Compound & System & Method & Remark & Lowest segregation energy, referenced to an interstitial site in bulk W (negative values favour segregation) [eV] \\
\hline
boron at the Σ11 (113)[1-10] symmetric tilt boundary of body-centered cubic W & solute concentration at the boundary of 1 atom/1.00 nm² & PBEsol & the same calculation in r2SCAN missed its lab check & -4.43 \\